{"compound": "Al2SSeTe", "space_group": "P1", "system": "P1 order with 62% unlike pairs", "method": "PET-OMat-S (machine-learned potential)", "aggregate shear-wave velocity V_S [km/s]": 2.201, "Θ_D (elastic) [K]": 240.4}
{"compound": "monoclinic TiPtTe4", "space_group": "P2/m, monoclinic", "system": "at 6 GPa", "method": "PBEsol+DMFT", "highest long-lived on-site d-electron moment in the paramagnetic (PM) phase [Bohr magnetons]": 0.281, "largest instantaneous d-shell magnetic moment [Bohr magnetons]": 1.575, "quasiparticle mass enhancement": 1.210}